Calculated properties

crystal & space group & case & method & result \\
\hline
orthorhombic RuRh3 & Pmmm & - & DFT-PBEsol & volume 13.5 Å³ per atom \\
tetragonal ordered Hf0.5Ti0.5Ru & P4/mmm & - & DFT-r2SCAN & computed band gap 0.00 eV \\
tetragonal ordered KNa0.5Li0.5S & P-4m2 & - & LC-ωPBE & computed smallest direct gap 9.070 eV \\
tetragonal Sc3Ni2Zn & P4/mmm & biaxially strained by -2.4% in the (100) plane & DFT-r2SCAN & volume 16.1 Å³ per atom \\
trigonal Y2Pt3CuAl2 & P3m1 & - & r2SCAN+rVV10 & volume 18.2 Å³ per atom \\
Cd5OTe4 & I-4m2 & - & DFT-r2SCAN & density 6.020 g/cm³; mean distance to the nearest neighbour 2.668 Å; lattice constant a 4.485 Å; lattice constant c 29.85 Å; mean distance from the Te site to its 4 nearest neighbours 2.823 Å \\
BaCa2PAs & P4mm & on the lattice of BaCa2PSb & DD-r2SCANH & computed band gap 2.40 eV \\
monoclinic Ag5Sn & C2 & biaxially strained by -2% in the (100) plane & DFT-PBEsol & computed band gap 0.00 eV \\